Ca₃C₃Cl₂ [#63]
functional: hybrid DFT (HSE06)
calculated direct gap Eg^dir: 2.08 eV

TcTa₂SbS₆ [#38]
functional: optB86b-vdW
calculated density: 6.66 g/cm³
signed distance to the hull of all other phases (positive above): 27 meV atom⁻¹
N(EF): 0.32 per eV per atom

LaNbO₄ (lanthanum orthoniobate) [#14]
functional: DFT (r2SCAN)
magnetic moment per atom: 0.00 μB/atom

tetragonal germanium disulphide [#122]
functional: hybrid DFT (HSE06)
calculated direct gap Eg^dir: 3.86 eV

CsLi2Cl3 [I4/mmm]
functional: the Bethe-Salpeter equation (on r2SCAN's bands)
BSE binding energy of the lowest singlet exciton: 0.999 eV
energy of the first bright exciton relative to the lowest singlet exciton: 0.000 meV
energy of the first non-dark singlet exciton relative to the lowest singlet: 0.000 meV
total oscillator strength of the lowest bright exciton: 12.02 per nm³
polarization-maximized oscillator strength of the lowest bright excitonic transition: 18.0 per nm³
singlet–triplet energy gap ΔEST: 165.3 meV

SnAc₃C [#221]
functional: r2SCAN+rVV10
calculated density: 8.43 g/cm³
signed distance to the hull of all other phases (positive above): 82 meV atom⁻¹
crystal binding energy relative to isolated atoms: 4.95 eV atom⁻¹
N(EF): 0.50 per eV per atom

Y3PaC2H4 [P-3m1]
functional: PBEsol, Reuss's bound at 300 K
PBEsol Reuss bulk modulus KR at 300 K: 112 GPa

ZrAl3-type Pd3In [I4/mmm]
functional: DFT (r2SCAN)
ΔHf: -0.50 eV atom⁻¹

Lu₆CaRb₇F₂₇ [#44]
functional: hybrid DFT (HSE06)
calculated direct gap Eg^dir: 6.01 eV

BeSr₂Si₂O₇ [#113]
functional: DFT (r2SCAN)
calculated density: 3.90 g/cm³
signed distance to the hull of all other phases (positive above): 2 meV atom⁻¹
crystal binding energy relative to isolated atoms: 6.27 eV atom⁻¹

MgSnP2 [I-42d]
functional: at 0 K, r2SCAN
largest clamped electro-optic coefficient: 3.27 pm/V
clamped n³r along the optimal direction: 76.2 pm/V
maximum clamped n³r/ε (ε along the applied field): 7.18 pm/V

Sr3SnS4 [Pm-3m]
functional: DFT (r2SCAN)
ΔHf: -1.95 eV atom⁻¹

Ru₂MgY₂ [#71]
functional: DFT (r2SCAN)
volume per atom: 21.1 A^3/atom

Sr₃AsN [#194]
functional: hybrid DFT (HSE06)
magnetic moment per atom: 0.00 μB/atom

SnPtS₃ [#62]
functional: HSE06+D3
calculated band gap: 0.12 eV

Pb2(BO3)F [Cm]
functional: HSE06, of the electrons alone, at long wavelengths
RI: 1.818
double refraction: 0.188